| formula | space group | system | theory | result |
|---|---|---|---|---|
| Y2ScAlN4 | C2/m | Zr substituting for Y, 1 in 8 | r2SCAN | a-axis length 10.70 Å; length of lattice vector b 3.241 Å; cell parameter along the c axis 5.674 Å; average of the 6 shortest interatomic distances from the doping site 2.253 Å; volume change per atom -1.137 % |
| CoNiCu2 | P-6m2 | Zn substituting for Co, 12.5% Zn | r2SCAN | a-axis length 2.481 Å; cell parameter along the c axis 16.70 Å; average of the 12 shortest interatomic distances from the doping site 2.525 Å; volume change per atom 0.466 % |
| NiIr4 | R-3m | Ag on the Ni site, sublattice concentration 1/7 | r2SCAN | a-axis length 2.704 Å; cell parameter along the c axis 32.54 Å; average of the 12 shortest interatomic distances from the doping site 2.708 Å; volume change per atom 1.181 % |
| LaPtPdIn | R3m | - | r2SCAN | a-axis length 4.643 Å; cell parameter along the c axis 14.36 Å; theoretical density 10.32 g/cm3; mean nearest-neighbour (NN) spacing 2.828 Å; smallest interatomic separation 2.754 Å |
| ZnMg3O4 | Imm2 | Ga on the Zn site, sublattice concentration 1/4 | r2SCAN | a-axis length 3.501 Å; length of lattice vector b 16.95 Å; cell parameter along the c axis 6.032 Å; average of the 5 shortest interatomic distances from the doping site 1.981 Å; volume change per atom 1.060 % |
| Sn4MoNb | I4/mcm | Al on the Sn site, 12.5% Al substitution | r2SCAN | a-axis length 6.806 Å; cell parameter along the c axis 11.12 Å; average of the 13 shortest interatomic distances from the doping site 3.191 Å; volume change per atom -1.748 % |
| MnTi19Ge14 | P312 | - | r2SCAN | a-axis length 7.661 Å; cell parameter along the c axis 10.61 Å |
| Al8NP7 | P-4m2 | - | r2SCAN | a-axis length 7.558 Å; cell parameter along the c axis 5.300 Å |